tetragonal SrTiO3 [I4/mcm], Pd on Ti's site, charge -1, spin 1/2, about C1 symmetry, nucleus: O with 1 Ti at 1.88 Å, 1 Pd at 2.01 Å and 4 Sr at 2.67 to 2.86 Å, 2.01 Å from the atom with the most spin by DD-PBE0 on HSE06 geometries (remark: some of the distortion may be the host's own) → a_iso(¹⁷O) -21.0 MHz, anisotropic ¹⁷O hyperfine coupling constant b (A∥ = a + 2b) -3.52 MHz, ¹⁷O NQCC -4.96 MHz, net unpaired spin inside the atomic Voronoi polyhedron 0.018 electrons
monoclinic HfO2, Si-for-Hf substitution next to a C-for-O substitution (Si_Hf–C_O), charge -1, spin 1/2, on the O site with 4 Hf at a mean 2.20 Å, about C1 symmetry, nucleus: O with 3 Hf at 2.03 to 2.14 Å, 3.06 Å from the atom with the most spin by HSE06 (remark: this charge is never the stable one) → principal component of A(¹⁷O) with the smallest absolute value -4.73 MHz, intermediate-magnitude principal value of the ¹⁷O hyperfine tensor -4.83 MHz, oxygen-17 hyperfine interaction tensor eigenvalue farthest from zero -15.9 MHz, core-polarisation term of the isotropic ¹⁷O HFCC 2.82 MHz
α-Al2O3, Co interstitial (Co_i), charge -1, atom: O with 3 Al at 1.84 to 1.90 Å and 1 Co at 1.85 Å, 1.9 Å from the defect by r2SCAN ΔSCF (remark: such values missed their lab check) → O 1s core-level shift relative to the perfect crystal -1.16 eV, initial-state contribution to the O 1s core-level shift relative to the perfect crystal -0.79 eV, final-state term of the O 1s CLS (referenced to the defect-free bulk) -0.37 eV
amorphous Ga-Zn-O with Ga:Zn = 5:1, Ga atom (bonded to 4 O; to 5 O without the defect; 3.14 Å from the defect) at interstitial H (charge +1; as a hydroxyl; nearest metals Ga at 2.4 Å, Ga at 2.5 Å, Ga at 2.7 Å, Ga at 3.1 Å and Ga at 3.4 Å) by LAK on r2SCAN geometries (remark: such values missed their lab check; a learned potential made the glass; includes a lasting rearrangement of the glass) → ⁷¹Ga QCC (C_Q) 33.4 MHz
clean AlN(10-10) surface, etch step *NH2 + *NH → *N + NH3(g) (NH3 forming from NH2 and a neighbouring NH; once the site has reacted with 3 HBr), simulation box with 0.93 nm² in-plane area by r2SCAN+rVV10 (remark: not checked against measurements; a better way to the gas may need less; the initial surface may have a lower form) → overall barrier height (greatest energy of any state above any preceding one, desorption steps included) 4.42 eV
bare RuAl(110), ordered monolayer of the alcohol C10H5F17O (R-OH → RO* + ½ H2, R = 1H,1H,2H,2H-perfluorodecyl), 3.19 molecules per nm², 2 per cell by optB88-vdW on rev-vdW-DF2 geometries (remark: this kind of calculation missed its lab check; r2SCAN+rVV10's magnetism here may be an artefact; such changes were mostly too negative; noisy by about 0.05 eV) → work function change upon coating -0.10 eV
hexagonal La2O3, N-for-O substitution next to a N-for-O substitution (N_O–N_O), charge +3, spin 1/2, on the O site with 4 La at a mean 2.39 Å and the O site with 4 La at a mean 2.39 Å, about Ci symmetry, nucleus: La with 6 O at 2.34 to 2.71 Å and 1 N at 2.98 Å, 2.98 Å from the atom with the most spin, mean of 2 alike by DD-PBE0 on HSE06 geometries → net unpaired spin inside the atomic Voronoi polyhedron 0.000 electrons
WSi2 [#139], Ge-for-Si substitution (Ge_Si), chemical potentials bounded by the elemental phases or spontaneous vacancy formation, competing compounds not considered by PBEsol on r2SCAN geometries (remark: not checked against measurements; may not be converged with the cell's size) → solution energy of Ge under W-rich conditions, relative to bulk Ge 0.09 eV, solution energy of Ge under Si-rich conditions, relative to bulk Ge 0.76 eV
amorphous In-Ga-Zn oxide (In:Ga:Zn = 3:1:2), metal with a share of the trapped electrons at an O vacancy holding one H (charge -1; with two electrons trapped on metals) by LAK ΔSCF on r2SCAN geometries (remark: not checked against measurements; a learned potential made the glass; most sites may ionize in a larger cell; some sites aren't minima in HSE06; most sites are probably less stable than at charge +1) → dispersion (1 s.d.) of gallium 2p core-level shifts among the 6 such sites occupied by gallium 0.18 eV
amorphous In-Zn-O with In:Zn = 1:2, In atom (bonded to 5 O; 3.84 Å from the defect) at two interstitial H from a split H2 (charge 0; as one H on metal and a hydroxyl; the metals nearest to either H are Zn at 1.6 Å, Zn at 2.4 Å, Zn at 2.4 Å, Zn at 2.5 Å and In at 2.6 Å) by HSE06 on r2SCAN geometries (remark: such values missed their lab check, which had only other elements; a learned potential made the glass) → C_Q(¹¹⁵In) 242 MHz
diffusion of the interstitial B in bulk Al3Sc by r2SCAN (remark: this method missed its lab check) → activation energy for migration 1.74 eV
gaseous TiF4(SMe2), name: (dimethyl sulfide)tetrafluorotitanium by binary-encounter-Bethe (BEB) theory on G0W0 levels//ωB97X-D3(BJ) (remark: not checked against measurements) → total electron ionization (EI) cross-section maximum 17.1 Å², electron ionization (EI) cross-section peak energy 92 eV
amorphous In-Zn-O with In:Zn = 1:5, Zn atom (bonded to 4 O; 2.72 Å from the defect) at interstitial H (charge -1; as a hydroxyl; nearest metals Zn at 2.4 Å, Zn at 2.4 Å, Zn at 2.4 Å, Zn at 2.6 Å and Zn at 2.7 Å) by LAK on r2SCAN geometries (remark: such values missed their lab check; a learned potential made the glass; metals trap two of the electrons, and in HSE06 such forms are almost never as stable as charge +1; includes a lasting rearrangement of the glass) → zinc-67 quadrupolar coupling C_Q 39.2 MHz
ferroelectric NbLiO3 [#161], Mo interstitial (Mo_i) by r2SCAN (remark: the guest may have taken a host atom's site) → d_min(Mo–O), q = +2 2.05 angstrom
pristine Cu(111), Br atom (in BrGa; bonded to Ga) of reacted GaBr3 (split into BrGa (on Cu) and 2 × Br (on Cu)), at a coverage of 1.14/nm² by r2SCAN on r2SCAN+rVV10 geometries (remark: other products may be lower; a charge-transfer final state, so the main line may lie higher) → QTAIM charge of Br in the presence of the core hole, including the hole's charge 0.08 e, screening electrons gained by the adsorbate with the core hole (Bader count, which overstates charge transfer) 0.84
H3O⁺-assisted cleavage of the Sn–O bond by HF in water for the Sn(OH)F2-OSn(OH)3 cluster model of SnO2, 3 more waters included explicitly, 1 mol dm⁻³ etchant with its components already associated, metal first takes up the new ligand by ωB97M-V/C-PCM//B3LYP-D4 (remark: this method missed its lab check; the vibrations don't confirm a saddle; includes the metal's uptake of water; the metal may hold too few waters; forms with a further bridge, which can be much lower, were left out) → free energy of TS1 (Sn–F formation with H transfer) relative to the isolated reactants at 25 °C -114.8 kJ mol⁻¹
amorphous InGaZnO4 with a surface OH density of 6.9 nm⁻², band of the Ga-O stretch of OH bonded to Ga (the higher in wavenumber of 2 such; one mode per cell) at the reacting site before the step O-H* + WF6 → O-WF5* + HF, computational cell 1.2 nm² in area by rev-vdW-DF2 (remark: one small patch, and a learned potential made the glass) → average interatomic distance in the bonds that stretch 1.807 angstrom
HCl-modified H-Si(110) (originally one H on each top Si, 2.4 HCl/nm² added), recoil ejection of H from the surface, one trajectory with 4.033 eV imparted along the outward normal to the topmost atom, H, held to the surface by 1 H-Si bond, 1.25 nm² surface cell at 0 K by r2SCAN molecular dynamics → perpendicular kinetic energy E_⊥ of H at 2.03 fs 2.99 eV, perpendicular kinetic energy E_⊥ of H at 4.58 fs 1.49 eV, perpendicular kinetic energy E_⊥ of H at 8.29 fs 0.64 eV, perpendicular kinetic energy E_⊥ of H at 13.4 fs 0.32 eV
amorphous Ga-Zn-O with Ga:Zn = 1:5, H atom (of a hydroxyl; nearest O at 0.970 and 2.11 Å; its O has Zn at 2.06 Å (which has 5 O), Zn at 2.07 Å (4 O), Zn at 2.10 Å (3 O)) at interstitial H (charge -1; as a hydroxyl; nearest metals Zn at 2.3 Å, Zn at 2.3 Å, Zn at 2.4 Å, Zn at 2.4 Å and Zn at 2.5 Å) by r2SCAN (remark: such values missed their lab check, which had only other elements; a learned potential made the glass; it may ionize in a larger cell; metals trap two of the electrons, and in HSE06 such forms are almost never as stable as charge +1; includes a lasting rearrangement of the glass) → ²H quadrupole coupling constant C_Q 0.273 MHz, asymmetry η_Q of the quadrupole coupling tensor 0.01
cyclo-C(CO)CHCHCHCH adsorbed on Rh(100) by detailed balance with unit sticking on r2SCAN+rVV10//rev-vdW-DF2 (remark: the same calculation in rev-vdW-DF2 missed its lab check on binding energies) → desorption rate constant at 200 °C, log10(k/s⁻¹) -28.4, desorption rate constant at 300 °C, log10(k/s⁻¹) -20.2, desorption rate constant at 400 °C, log10(k/s⁻¹) -14.5
antipolar orthorhombic (Pbca) Hf0.5Zr0.5O2 with Zn on 3.12% of the cation sites and compensating vacancies on 1.56% of the O sites, clamped to the polar phase's (111) plane at 0% biaxial strain, in its own lowest orientation, one quasi-random Zr16Hf15ZnO63 cell by HSE06 on r2SCAN+rVV10 geometries (remark: not checked against measurements) → energy relative to the polar orthorhombic Pca2_1 film -5.0 meV per formula unit
amorphous SiO2 with a surface OH density of 4.1 nm⁻², band of the torsion of OH bonded to Si (one mode per cell) at the reacting site before the step O-H* + O-Ru(EtCp)* → (O)2Ru* + EtCpH (earlier: Ru(EtCp)(dmpd) binds at O-H and loses dmpd as Hdmpd; dmpd = 2,4-dimethylpentadienyl), computational cell 1.5 nm² in area by rev-vdW-DF2 (remark: not checked against measurements; one small patch, and a learned potential made the glass) → absolute IR intensity A per cell (E-field perpendicular to the surface) 0.1 km/mol
gaseous CoMe(CO)2, name: dicarbonyl(methyl)cobalt by binary-encounter-Bethe (BEB) theory on Hartree-Fock orbitals with an ωB97M-V threshold (remark: not checked against measurements; its ionization threshold is unsure) → electron-impact total ionization cross section (TICS) at 10 eV 0.323 Å², electron-impact total ionization cross section (TICS) at 12 eV 0.752 Å², electron-impact total ionization cross section (TICS) at 15 eV 1.51 Å²
the reaction Ir(EtCp)(chd)* → Ir(chd)* + (EtCp)* on Ir(211) precovered with 5.5 H per nm², 1.82 nm² cell, chd: 1,3-cyclohexadiene by RPBE//rev-vdW-DF2 → E_TS − E(gas-phase reactant) -0.18 eV, ΔE_a,app (covered − clean), with gas-phase reference states 1.65 eV
formation of MoHBr4I from MoBr4 and HI by gas-phase oxidative addition by ωB97X-D3(BJ) → atomic charge of Mo in the first reactant from Hirshfeld population analysis 0.49 e, R_I–H (reacting bond in reactant 2) 1.61 angstrom, Mayer bond order (MBO) of the reactive I–H bond in the second reactant 0.99, Hirshfeld (stockholder) charge of iodine in the second reactant -0.06 e
vacancy-compensated Mg-doped Pca2₁ Hf0.25Zr0.75O2, Mg on 3.12% of cation sites and vacancies on 1.56% of O sites, zero stress, single Zr24Hf7MgO63 SQS, single domain, axis 1 ∥ long axis, axis 3 ∥ P (fluorite reference) by r2SCAN+rVV10 (remark: not checked against measurements) → second-order elastic constant C44 84 GPa, second-order elastic constant C55 82 GPa, second-order elastic constant C66 118 GPa
Mg,Ta-codoped polar orthorhombic Hf0.5Zr0.5O2 (Pca2₁) with 6.25% Mg and 12.5% Ta on the cation sites, unstressed, a single quasi-random Hf13Zr13Ta4Mg2O64 supercell, uniform P reversal in which polar and spacer layers trade places by PBEsol (remark: not checked against measurements; another path to the same state is lower) → ferroelectric switching barrier 69.6 meV per formula unit
the gas-phase protolysis BH(CH3)2 + H2 → BH2CH3 + CH4 by transition-state theory with Eckart tunneling on r2SCAN-D4//ωB97X-D3(BJ) (remark: the same calculation in ωB97M-V missed its lab check on rates) → log10 of the high-pressure-limit rate constant (cm³ molecule⁻¹ s⁻¹) at 100 °C -24.4, log10 of the high-pressure-limit rate constant (cm³ molecule⁻¹ s⁻¹) at 200 °C -21.9, log10 of the high-pressure-limit rate constant (cm³ molecule⁻¹ s⁻¹) at 300 °C -20.3, log10 of the high-pressure-limit rate constant (cm³ molecule⁻¹ s⁻¹) at 400 °C -19.1
CaF2 [#225], Re-for-Ca substitution (Re_Ca) by DD-RSH-CAM → d_min(Re–F), q = +1 2.14 angstrom, off-centre displacement of the Re atom at charge +1 0.00 angstrom, d_min(Re–F), q = 0 1.97 angstrom, off-centre displacement of the Re atom at charge 0 1.06 angstrom, d_min(Re–F), q = -1 2.07 angstrom, off-centre displacement of the Re atom at charge -1 1.16 angstrom
amorphous InGaZnO_x (In/Ga/Zn molar ratio 3/2/1), Ga atom (neighbours O at 1.80, 1.81, 1.91 and 2.08 Å; nearest metal Ga at 3.08 Å; 2.22 Å from the defect) at an O vacancy (charge +2; the missing O was bonded to 1 In, 1 Ga and 1 Zn; nearest metals Ga at 2.2 Å, In at 2.5 Å, Zn at 2.6 Å, In at 3.1 Å and Ga at 3.5 Å) by HSE06 on r2SCAN geometries (remark: such values missed their lab check; a learned potential made the glass) → ⁷¹Ga QCC (C_Q) 39.7 MHz, asymmetry η_Q of the quadrupole coupling tensor 0.80
O(2×2)/Ru(0001) surface with hcp-site O at 1/4 ML coverage, N atom (bonded to C and Mo, and to 2 Ru of the surface) of intact adsorbed Mo(NtBu)2(NMe2)2, at a coverage of 0.57/nm² by RPBE ΔSCF on r2SCAN+rVV10 geometries (remark: not checked against measurements) → core-level N 1s binding-energy shift (relative to N bonded to C and Mo in gaseous Mo(NtBu)2(NMe2)2, after adding the adsorbate-free surface's work function) 0.54 eV
entrance-channel complex of the gas-phase HfH3(CH3O) + BH3 → HfH4 + BH2OCH3 exchange reaction, in the singlet electronic state by PBE0-D3(BJ)//ωB97X-D3(BJ) (remark: not checked against measurements) → H_rel (298 K, separated reactants as zero) -249.9 kJ mol⁻¹